Simulation summary

Calculations on Re at an interstitial site in c-silicon (minimum-energy configuration at every charge state) with r2SCAN yield a triply degenerate eigenvalue of the elastic dipole tensor (q = +1, EF = Ev, > 0 for dilatation of the crystal) of 1.1 eV.
With PBEsol, we obtain for interstitial Zn in MgO in Fm-3m (in the lowest form on its migration path) (remark: not checked against measurements) a triply degenerate eigenvalue of the elastic dipole tensor (q = +2, EF = Ev, > 0 for dilatation of the crystal) of 24.3 eV.